First-principles data

PbHg2SeS2 (C2, #5) / HSE06+D3 / calculated minimum direct band gap: 2.24 eV / density: 8.38 g/cc / energy above the lowest-energy combination of other phases: 26 meV atom⁻¹
LiSr3TaO6 (R-3c, #167) / HSE06 / calculated minimum direct band gap: 5.43 eV / calculated Eg^SOC: 5.42 eV / density: 5.85 g/cc / energy above the lowest-energy combination of other phases: -16 meV atom⁻¹